HSE06 hybrid DFT predicts that a two-dimensional (2D) nanosheet of BC₈ (well-separated dopants) (remark: doubtful: the moment doesn't fit the electron count, so bands are partly filled on this k-mesh) has a net spin moment of the cell of 1 μB and a largest spin moment on one atom of 0.036 μB.
r2SCAN meta-GGA predicts that In6WO12 (R-3) has a density of 7.505 g/cm³, a mean distance to the nearest neighbour of 2.024 Å, a lattice constant a of 9.536 Å, a lattice constant c of 8.973 Å and a mean distance from In to its 6 nearest neighbours of 2.199 Å. Experimentally, it has a = 9.494, c = 8.952 Å.
HSE06 hybrid DFT gives a neutral B vacancy (V_B) in B₄SbP₃ (P4̄3m, #215) (simulation box of 32 atoms) (remark: doubtful) a net spin moment of the cell of 0.249 μB and a largest spin moment on one atom of 0.017 μB.
GGA-PBE predicts that a (111)-oriented surface of face-centered cubic cobalt (10.2 Å slab) has a surface energy of 2.12 J/m². Experimentally, Co (Fm-3m) has a mean surface energy of 2.282 J/m² (high temperature, near melting point).
WC gives a (112̄0)-oriented surface of Ga₂AlP₃ (P3m1, #156) (5.7 Å slab) (remark: doubtful: it includes the strain energy of another functional's geometry) a surface energy of 1.00 J/m².
r2SCAN+D3(BJ) predicts that a sheet of W2MoS4Se2 (Cm) (2 layers) has a cleavage energy of 0.47 J/m².
SevenNet-l3i5 (machine-learned potential) gives a neutral interstitial Cu atom (Cuᵢ) in Tl₄GeSnF₁₂ (P3̄m1, #164) (36-atom supercell, elemental reference states) a defect formation energy of 1.80 eV.
optB86b-vdW gives Hf₄NiP (P4/mcc, #124) (remark: doubtful: it includes the strain energy of another functional's geometry) an energy of formation of -0.67 eV per atom.
GGA-PBE gives the (11-20) surface of Al2CTe (R3m) (9.2 Å film) an ionization potential of 4.44 eV.
DFT-LDA gives CuPt-ordered Ga₀.₅Al₀.₅As (R3m, #160) a lattice constant a of 3.981 Å and a lattice constant c of 19.50 Å.
TPSS predicts that a (010)-oriented surface of germanium diselenide (Fdd2, #43) (21.6 Å slab) has an ionization potential of 5.91 eV.
GGA-PBE predicts that a (112̄0)-oriented surface of Cd₂Zn₃S₃Se₂ (R3m, #160) (7.9 Å slab) has an electron affinity of 3.86 eV.
GGA-PBEsol predicts that Ti substituting for Sb (site 2 of 3) in a sheet of BiSb3Se2Te4 (1 in 6) has a lattice constant a of 4.195 Å, a lattice constant b of 7.243 Å, a height between the outermost atoms of 7.031 Å, a mean distance from the doped site to its 6 nearest neighbours of 2.721 Å and a change in area per atom of 0.186 %.
PET-OMat-S (machine-learned potential) predicts that Ga₃P₂As (I4̄m2, #119) has a volume of 21.8 Å³ per atom.
WC predicts that SrCd (Pm-3m) has a density of states within about 0.4 eV of the Fermi level of 0.660 states/eV per atom.
GGA-PBEsol gives W₃Ag₂ (Fmmm, #69) a volume of 16.1 Å³ per atom.